Calculations on an Al atom (bonded to O and 2 C, and to N of the surface) of intact adsorbed AlMe2(OiPr) on Si(100)-(2×1) with one NH2 and one H coadsorbed on each dimer in a non-alternating arrangement along the row (θ = 0.85 nm⁻²) with PBEsol ΔSCF on r2SCAN+rVV10 geometries (remark: its lab check passed, but had no case like this; its calibration, in a metal, may not carry over) yield an Al 2p3/2 core-level binding energy (CLBE, from the surface's pre-adsorption vacuum level, aligned to one measured peak) of 76.67 eV.
Calculations on wurtzite AlN co-doped with In (8.33% of cation sites) and Gd (8.33% of cation sites) (stress-free, Al40In4Gd4N48 SQS supercell, one configuration, monodomain) with r2SCAN (remark: the same calculation in r2SCAN+rVV10 missed its lab check) yield a piezoelectric charge coefficient (d33) of 6.1 pm/V, a piezoelectric charge coefficient (d31) of -2.6 pm/V, a piezoelectric charge coefficient (d15) of -3.7 pm/V and an effective piezoelectric coefficient d33,f of a clamped film along c of 4.36 pm/V.
With DD-PBE0 on HSE06 geometries, we obtain for a vacant yttrium site complexed with nitrogen substituting for oxygen in cubic yttrium sesquioxide in Ia-3 (charge +1, spin 1/2, on the Y site with 6 O at a mean 2.28 Å, about C1 symmetry, nucleus: Y with 6 O at 2.22 to 2.44 Å and 1 N at 2.94 Å, 2.94 Å from the atom with the most spin) a spin-up minus spin-down electron count in the atom's Voronoi cell of 0.006 electrons.
With r2SCAN, we obtain for a free-standing 0.67 nm thick (110) film of W in Im-3m (3 atomic layers, with 7 O atoms/nm² adsorbed in an ordered layer on the top face, 300 K, current along [1-1-1]) (remark: not checked against measurements) a conductivity relative to bulk at the same constant relaxation time of 0.548.
With LAK on r2SCAN geometries, we obtain for an O atom (bonded to 4 In; 3.72 Å from the defect) at interstitial H (charge -1; as H on metal; nearest metals In at 1.8 Å, In at 2.0 Å, Zn at 2.5 Å, Zn at 2.7 Å and In at 2.9 Å) in amorphous In-Ga-Zn oxide (In:Ga:Zn = 5:1:3) (remark: such values missed their lab check; a learned potential made the glass; usually not the lowest form at this charge) a nuclear quadrupole coupling constant C_Q of ¹⁷O of -2.49 MHz.
Calculations on diffusion of interstitial oxygen in N6 Ta5 in P63/mcm (highest saddle point for 3D diffusion, O coordinated by 3 Ta and 4 N, host N displaced from lattice sites) with r2SCAN (remark: the real crystal is probably full of vacancies, unlike this ideal one) yield an energy ħω of the lower of the two O modes transverse to the diffusion path (frozen lattice) of 95 meV and an energy ħω of the higher of the two O modes transverse to the diffusion path (frozen lattice) of 103 meV.
With BEEF-vdW on rescaled rev-vdW-DF2 geometries, we obtain for subsurface interstitial O under the Pd(111) surface (the most weakly bound atom of an adsorbed layer of 10.1 O atoms/nm² (6 per cell), with the others left on the surface, most stable site up to 2.15 Å deep) (remark: the same calculation in rev-vdW-DF2 missed its lab check on pure metals; a host atom moved far off its site; metastable, as a structure with a displaced host atom lies lower) an E − E(O on surface) of -0.26 eV.
Calculations on silicon substituting for aluminum complexed with silicon substituting for aluminum in sapphire (aluminum(III) oxide) (charge +1, spin 1/2, about C1 symmetry, nucleus: Al with 6 O at 1.84 to 1.98 Å, 3.36 Å from the atom with the most spin) with DD-PBE0 on HSE06 geometries (remark: this charge is never the stable one; the isotropic part lacks core polarization) yield a ²⁷Al isotropic hyperfine coupling constant of 15.4 MHz and a ²⁷Al dipolar hyperfine coupling b (A_∥ = a_iso + 2b) of 1.12 MHz.
Calculations on an O vacancy with added H near the Al2O3/In-terminated InP(001) interface (0.1 Å into the amorphous Al2O3 from interface 1, the upper cation-terminated (001) face of InP against Al2O3) with HSE06 (remark: one site in one model; includes a wider rearrangement of the stack; the passivant doesn't stay bonded at the defect; a nearby site is lower; a lower state of another sort isn't counted; not checked against measurements) yield a H passivation (binding) energy vs. interstitial H at 4.4 Å depth in amorphous Al2O3, E_F − E_V = E_g/2 in InP, positive if bound of -0.05 eV.
With r2SCAN, we obtain for an O atom (bonded to 1 In and 3 Zn; 3.22 Å from the defect) at interstitial H (charge -1; as H on metal; nearest metals Zn at 1.6 Å, Zn at 1.6 Å, Zn at 2.6 Å, Zn at 2.7 Å and Zn at 2.9 Å) in indium zinc oxide (amorphous, 1 In per 5 Zn) (remark: not checked against measurements; a learned potential made the glass; the structure isn't a minimum in HSE06; usually not the lowest form at this charge; includes a lasting rearrangement of the glass; without the cell's charged background, about 0.2 eV higher per unit of positive charge; with the core hole its sign may differ) an initial-state chemical shift of the O 1s binding energy from its mean in the defect-free film of 0.09 eV and a change in the atom's initial-state O 1s binding energy on introducing the defect of 0.17 eV.
Calculations on the band of the antisymmetric Ga-N stretch of N bonded to three Ga and Si (mixed with the Ga-N stretch of N bonded to two C and Ga; the lower in wavenumber of 2 such; one mode per cell) at the reacting site after the step SiMe3(NMe2) → SiMe3* + NMe2* on bare (10-10) surface of GaN (cell area 1.0 nm²) with rev-vdW-DF2 (remark: not checked against measurements; the product may have lower forms) yield an IR band intensity per simulation cell (electric field along the surface normal) of 1.7 km/mol.
Calculations on an Al atom (bonded to 3 N at 1.80 to 1.82 Å; 2.4 Å from the defect's centre; 3.3 Å into the Al0.25Ga0.75N from the interface at the Ga face (0001) of Al0.25Ga0.75N) at an N vacancy (charge +3; 4.0 Å into the Al0.25Ga0.75N from the interface at the Ga face (0001) of Al0.25Ga0.75N) in a stack of Al2O3 on Al0.25Ga0.75N(0001) with PBEsol ΔSCF on HSE06 geometries (remark: atoms' shifts narrowly missed their lab check; one small model of the interface; the glass has partly ordered; the frozen core made Al's shifts 12% off in test molecules) yield an Al 2p XPS peak shift towards higher binding energy from the mean peak position inside defect-free Al0.25Ga0.75N of 1.71 eV, an initial-state contribution to the Al 2p core-level shift relative to the mean line position inside defect-free Al0.25Ga0.75N of 1.82 eV and a final-state contribution to the Al 2p binding-energy shift relative to the mean line inside defect-free Al0.25Ga0.75N of -0.11 eV.